DFT results

Pt3In7 (space group Im-3m), Bi substituting for In (4-fold site), 1 in 28 by MS-PBEl (remark: doubtful: it includes the strain energy of another functional's geometry) -> substitution energy 0.80 eV
Al3Pt2 (space group P-3m1, #164), In at the Al position (InAl) (6-fold site), 1 out of 27 by PET-MAD-S 1.6 (machine-learned potential) -> substitution energy 1.29 eV
MgW2O6 (space group Pmn21), S substituting for O (site 1 of 4), 1 in 24 by r²SCAN -> substitution energy 3.67 eV
rock-salt titanium mononitride (space group Fm-3m, #225), Na at the Ti position (NaTi), 1 out of 27 by AM05 (remark: doubtful: it includes the strain energy of another functional's geometry) -> substitution energy 3.63 eV
palmierite-type Nb2Ba3O8, Sr at the Ba position (SrBa) (4-fold site), 1 out of 6 by HSE06 -> substitution energy 0.19 eV
θ-tantalum mononitride, Rh at the Ta position (RhTa), 1 out of 18 by SOGGA (remark: doubtful: it includes the strain energy of another functional's geometry) -> substitution energy 3.78 eV
hexagonal beta-CuCNS, Te at the S position (TeS), 1 out of 8 by r2SCAN+D3(BJ)-ATM -> substitution energy 1.28 eV
Ga2In3P2Sb3 (space group C2, #5), Zn at the Ga position (ZnGa), 1 out of 6 by r²SCAN -> substitution energy 0.68 eV
ScAsS3 (space group Pnma, #62), Sn at the As position (SnAs), 1 out of 8 by rVV10 -> substitution energy -0.37 eV
Y6RhTe2 (space group P31m), S substituting for Te, 1 in 6 by PET-OMat-S (machine-learned potential) -> substitution energy 0.04 eV
Zn3BeS4 (space group P-43m, #215), Cd at the Zn position (CdZn), 1 out of 12 by HSE06 (remark: doubtful: it includes the strain energy of another functional's geometry) -> substitution energy 0.59 eV
InNiY (space group P31m, #157), Sc at the Y position (ScY), 1 out of 9 by HSE06 -> substitution energy 0.22 eV